compound  method  remark  energy of a form that breaks surface bonds, relative to the lowest intact form [eV]
a 5-atom W cluster on α-cristobalite SiO2(101) with 4.9 Si-H per nm²  r2SCAN+rVV10  this method missed its lab check; reactions weren't searched for, so a lower one may exist  -3.45
4-atom Nb cluster on H-terminated Ru(0001), H in fcc sites at full monolayer coverage  r2SCAN+rVV10  this method missed its lab check; reactions weren't searched for, so a lower one may exist  -4.77